Mn2ZnC [R3m] by r²SCAN -> ε_2^inter(3 eV) 13, ε_2^inter(5 eV) 11
ytterbium dodecaboride [No. 225] by r²SCAN -> ε_2^inter(3 eV) 8.5, ε_2^inter(5 eV) 6.0
Zn5AuAg [No. 74] by r²SCAN -> ε_2^inter(0.5 eV) 49, ε_2^inter(0.75 eV) 36, ε_2^inter(1 eV) 29, ε_2^inter(1.25 eV) 24, ε_2^inter(1.5 eV) 27, ε_2^inter(2 eV) 27
Mg3Au2In [Pmc21] by r²SCAN -> ε_2^inter(0.5 eV) 128, ε_2^inter(0.75 eV) 78, ε_2^inter(1 eV) 61, ε_2^inter(1.25 eV) 38, ε_2^inter(1.5 eV) 28, ε_2^inter(2 eV) 14
BiCa2As [No. 123] by r2SCAN+rVV10 -> ε_2^inter(0.5 eV) 4.2, ε_2^inter(0.75 eV) 1.7, ε_2^inter(1 eV) 2.0, ε_2^inter(1.25 eV) 3.1, ε_2^inter(1.5 eV) 1.4, ε_2^inter(2 eV) 1.5
ZnRu2Cr [No. 123] by r²SCAN -> ε_2^inter(3 eV) 27, ε_2^inter(5 eV) 7.9
AuIr2Y6Te3 [No. 12] by r2SCAN+rVV10 -> ε_2^inter(0.5 eV) 38, ε_2^inter(0.75 eV) 23, ε_2^inter(1 eV) 14, ε_2^inter(1.25 eV) 13, ε_2^inter(1.5 eV) 12, ε_2^inter(2 eV) 4.6
NiPrO3 perovskite [No. 62] by r2SCAN+U -> ε_2^inter(0.5 eV) 4.2, ε_2^inter(0.75 eV) 5.0, ε_2^inter(1 eV) 7.4, ε_2^inter(1.25 eV) 8.0, ε_2^inter(1.5 eV) 5.6, ε_2^inter(2 eV) 3.3
GaFeV2 [No. 216] by r²SCAN -> ε_2^inter(0.5 eV) 38, ε_2^inter(0.75 eV) 25, ε_2^inter(1 eV) 27, ε_2^inter(1.25 eV) 39, ε_2^inter(1.5 eV) 34, ε_2^inter(2 eV) 26
In6Ir4Sr [No. 121] by r²SCAN -> ε_2^inter(3 eV) 10, ε_2^inter(5 eV) 8.7
AlFe6Hf5 [No. 71] by r²SCAN -> ε_2^inter(3 eV) 21, ε_2^inter(5 eV) 14
Sc2PtCu [Fm-3m] by r²SCAN -> ε_2^inter(0.5 eV) 79, ε_2^inter(0.75 eV) 49, ε_2^inter(1 eV) 21, ε_2^inter(1.25 eV) 9.7, ε_2^inter(1.5 eV) 6.0, ε_2^inter(2 eV) 5.2
Zr2Ni2Cu2InAl [P-4m2] by r²SCAN -> ε_2^inter(0.5 eV) 12, ε_2^inter(0.75 eV) 46, ε_2^inter(1 eV) 39, ε_2^inter(1.25 eV) 29, ε_2^inter(1.5 eV) 21, ε_2^inter(2 eV) 14
Ni9V2As [No. 123] by r²SCAN -> ε_2^inter(3 eV) 19, ε_2^inter(5 eV) 7.1
DyPt2In [P63/mmc] by r²SCAN -> ε_2^inter(0.5 eV) 92, ε_2^inter(0.75 eV) 50, ε_2^inter(1 eV) 29, ε_2^inter(1.25 eV) 21, ε_2^inter(1.5 eV) 17, ε_2^inter(2 eV) 13
Rh4HfMgSc2 [No. 166] by r²SCAN -> ε_2^inter(0.5 eV) 91, ε_2^inter(0.75 eV) 51, ε_2^inter(1 eV) 42, ε_2^inter(1.25 eV) 32, ε_2^inter(1.5 eV) 21, ε_2^inter(2 eV) 11
LaHfIr2Zn [I-4m2] by r²SCAN -> ε_2^inter(0.5 eV) 64, ε_2^inter(0.75 eV) 49, ε_2^inter(1 eV) 38, ε_2^inter(1.25 eV) 26, ε_2^inter(1.5 eV) 19, ε_2^inter(2 eV) 23
AlPd3 [No. 140] by r²SCAN -> ε_2^inter(0.5 eV) 51, ε_2^inter(0.75 eV) 42, ε_2^inter(1 eV) 27, ε_2^inter(1.25 eV) 25, ε_2^inter(1.5 eV) 30, ε_2^inter(2 eV) 22
GaZn3Mg4Sr2 [No. 115] by r²SCAN -> ε_2^inter(3 eV) 7.3, ε_2^inter(5 eV) 2.9
SnZn4Ca5 [No. 123] by r²SCAN -> ε_2^inter(3 eV) 6.3, ε_2^inter(5 eV) 3.9
Al2HfSi [No. 63] by r²SCAN -> ε_2^inter(0.5 eV) 16, ε_2^inter(0.75 eV) 23, ε_2^inter(1 eV) 36, ε_2^inter(1.25 eV) 41, ε_2^inter(1.5 eV) 48, ε_2^inter(2 eV) 37
Ag2ScCa2 [No. 127] by r²SCAN -> ε_2^inter(3 eV) 4.1, ε_2^inter(5 eV) 2.8
ZnIn2Sn [P4/mmm] by r²SCAN -> ε_2^inter(3 eV) 5.4, ε_2^inter(5 eV) 1.1
Ag2HgSnSe2S2 [Fmm2] by r2SCAN+rVV10 -> ε_2^inter(3 eV) 3.8, ε_2^inter(5 eV) 7.0
Sr2IrPtSn4 [Amm2] by r²SCAN -> ε_2^inter(3 eV) 13, ε_2^inter(5 eV) 7.6
Mo5B2P [I4/mcm] by r²SCAN -> ε_2^inter(0.5 eV) 171, ε_2^inter(0.75 eV) 88, ε_2^inter(1 eV) 74, ε_2^inter(1.25 eV) 48, ε_2^inter(1.5 eV) 34, ε_2^inter(2 eV) 16
CuPdSi [No. 129] by r²SCAN -> ε_2^inter(0.5 eV) 80, ε_2^inter(0.75 eV) 55, ε_2^inter(1 eV) 40, ε_2^inter(1.25 eV) 19, ε_2^inter(1.5 eV) 14, ε_2^inter(2 eV) 11
SrCa3Ag8 [R3m] by r²SCAN -> ε_2^inter(3 eV) 2.4, ε_2^inter(5 eV) 4.6
Cu2Rh7Y3 [No. 166] by r²SCAN -> ε_2^inter(3 eV) 15, ε_2^inter(5 eV) 5.9
InEuN [No. 129] by r²SCAN -> ε_2^inter(0.5 eV) 32, ε_2^inter(0.75 eV) 32, ε_2^inter(1 eV) 23, ε_2^inter(1.25 eV) 15, ε_2^inter(1.5 eV) 9.0, ε_2^inter(2 eV) 4.9
Zn6YSr5 [No. 65] by r²SCAN -> ε_2^inter(0.5 eV) 87, ε_2^inter(0.75 eV) 47, ε_2^inter(1 eV) 24, ε_2^inter(1.25 eV) 15, ε_2^inter(1.5 eV) 10, ε_2^inter(2 eV) 12
L12 Mn3Sb [Pm-3m] by r²SCAN -> ε_2^inter(0.5 eV) 52, ε_2^inter(0.75 eV) 34, ε_2^inter(1 eV) 27, ε_2^inter(1.25 eV) 23, ε_2^inter(1.5 eV) 19, ε_2^inter(2 eV) 16